DFT results

monoclinic hafnium dioxide, C_{O}–C_{O}, defect charge -1, S = 1/2, O positions (4 × Hf, d_avg = 2.20 Å) and (3 × Hf, d_avg = 2.08 Å), ~C1 point symmetry by HSE06 => total net spin on carbon atoms 0.61 electrons, total net spin on hafnium atoms 0.23 electrons, total net spin on oxygen atoms 0.16 electrons
α-quartz silicon(IV) oxide, C_{Si}–N_{O}, 0 charge state, S = 1/2, symmetry close to C1 by PBEsol on HSE06 geometries => total net spin on carbon atoms -0.01 electrons, total net spin on nitrogen atoms 0.79 electrons, total net spin on oxygen atoms 0.20 electrons, total net spin on silicon atoms 0.01 electrons